First-principles data

## Ni5GeBi [I4/mmm, no. 139]
LDA results
heat of formation: -0.17 eV per atom